{"formula": "Co(0001) [P6_3/mmc]/GaSb(110) [F-43m] interface", "xc": "r2SCAN+rVV10 with HSE06 band edges", "remark": "this method failed a lab check: a barrier's change between two metals on one substrate", "n-type barrier height [eV]": 0.40, "p-type barrier height [eV]": 0.22}